DFT results

Calculations on RuYPO (P4/nmm, no. 129) with rSCAN yield an energy of formation of -2.27 eV/atom.
Calculations on Ta2TiSi2C5 (P3m1, no. 156) with r2SCAN+SOC yield an energy of formation of -0.20 eV/atom.
Calculations on GaInCu2O4 (C2/m, no. 12) with LDA (remark: doubtful: it includes the strain energy of another functional's geometry) yield an energy of formation of -1.43 eV/atom.
With SevenNet-l3i5 (machine-learned potential), we obtain for Rb2TeBrCl5 (Cm, no. 8) an energy of formation of -1.30 eV/atom.
Calculations on Nb2TaTe6H3 (Cm, no. 8) with r2SCAN+D3(BJ)+SOC yield an energy of formation of -0.52 eV/atom.
With HSE06, we obtain for ZnCuNiSc (F-43m, no. 216) (remark: doubtful: it includes the strain energy of another functional's geometry) an energy of formation of -0.32 eV/atom.
With SCAN+rVV10, we obtain for ZnCu2V (P4/mmm, no. 123) an energy of formation of -0.01 eV/atom.
Calculations on LaYCu2O2Te2 (P4mm) with vdW-DF-cx (remark: doubtful: it includes the strain energy of another functional's geometry) yield an energy of formation of -1.94 eV/atom.
Calculations on Sr4CoAu (P4/mmm) with MACE-MPA-0 (machine-learned potential) yield an energy of formation of -0.02 eV/atom.
With HSE06+D3(BJ), we obtain for Ti3S5O (P31m) an energy of formation of -1.80 eV/atom.
Calculations on Hf3SSe2Te3 (P3m1, no. 156) with optB86b-vdW (remark: doubtful: it includes the strain energy of another functional's geometry) yield an energy of formation of -1.14 eV/atom.
Calculations on CdPbSe2 (R3m, no. 160) with r2SCAN+rVV10 yield an energy of formation of -0.60 eV/atom.
Calculations on AlCu2Ag (P4/mmm, no. 123) with r2SCAN yield an energy of formation of -0.07 eV/atom.
With PBEsol, we obtain for Cu2Ir2W3Mo (C222, no. 21) an energy of formation of 0.11 eV/atom.
With RPA@r2SCAN, we obtain for Heusler TaRu2Al (Fm-3m) an energy of formation of -0.77 eV/atom.
Calculations on Cr2La2O3S2 (I4/mmm, no. 139) with LAK (remark: not the ground state; doubtful: it includes the strain energy of another functional's geometry) yield an energy of formation of -2.55 eV/atom.
With PET-OMat-S (machine-learned potential), we obtain for PtPdCa2 (Fm-3m, no. 225) an energy of formation of -0.77 eV/atom.
With HSE06, we obtain for SnZn2SiAsP3 (P1, no. 1) an energy of formation of -0.30 eV/atom.
With PBEsol, we obtain for Ca2GeO4 (Pbam, no. 55) an energy of formation of -2.56 eV/atom.
Calculations on Hg5S4Se (I4/mmm, no. 139) with LDA yield an energy of formation of -0.14 eV/atom.
With r2SCAN+SOC, we obtain for AuPdSrSi2 (I-4m2, no. 119) an energy of formation of -0.65 eV/atom.
Calculations on Ag2O (P42/mnm, no. 136) with r2SCAN yield an energy of formation of -0.05 eV/atom. As measured, Ag2O (Pn-3m) has a formation enthalpy of -31.1 kJ/mol, or -0.107 eV/atom (298.15 K).
With r2SCAN, we obtain for Ga7P5Sb2 (R3m, no. 160) an energy of formation of -0.37 eV/atom.
With LDA, we obtain for Ta3NbAs4 (C2) an energy of formation of -0.65 eV/atom.
With optPBE-vdW, we obtain for Sn2STe3 (P-3m1) an energy of formation of -0.09 eV/atom.
Calculations on L12 Ir3Ti (Pm-3m, no. 221) with TPSS yield an energy of formation of -0.73 eV/atom.
With AM05, we obtain for SnWO4 (Cmmm, no. 65) (remark: doubtful: it includes the strain energy of another functional's geometry) an energy of formation of -1.60 eV/atom. In experiments on SnWO4 (phase not stated), the formation enthalpy is -1163 kJ/mol (298 K).
With LDA, we obtain for LiIn2SbS2 (I-4m2) (remark: doubtful: it includes the strain energy of another functional's geometry) an energy of formation of -0.63 eV/atom.
Calculations on Ni2Mo (Cmcm, no. 63) with r2SCAN yield an energy of formation of -0.05 eV/atom.
Calculations on AlPtTi6 (Pm-3, no. 200) with r2SCAN+SOC yield an energy of formation of -0.47 eV/atom.
With r2SCAN, we obtain for Au6PdZn (I4/mmm, no. 139) an energy of formation of -0.14 eV/atom.
With MACE-MPA-0 (machine-learned potential), we obtain for VTaZr2N4 (P3m1, no. 156) an energy of formation of -1.32 eV/atom.